{"formula": "decomposition of surface-bound Mo(PF₃)₆ to surface-bound Mo(PF₃)₅ and PF₃ on silicon-terminated Mo₅Si₃(110)", "xc": "r2SCAN+rVV10//rev-vdW-DF2", "remark": "this method puts whole depositions too far uphill", "energy change of the surface reaction, each species adsorbed on its own [eV]": -1.07}
{"formula": "Langmuir–Hinshelwood step WCl₆* + Si* → WCl₅* + SiCl* on Si-precovered (14.5 Si per nm²), Si-terminated tetragonal WSi₂(112)", "case": "1.24 nm² surface supercell", "xc": "rev-vdW-DF2", "remark": "this method puts whole depositions too far uphill; the layer rearranges into a lower form than its reference; an adsorbed state may be short-lived; the surface itself rearranges; the search may have missed a lower arrangement of the layer", "energy change of the surface reaction, each species adsorbed on its own [eV]": -1.45}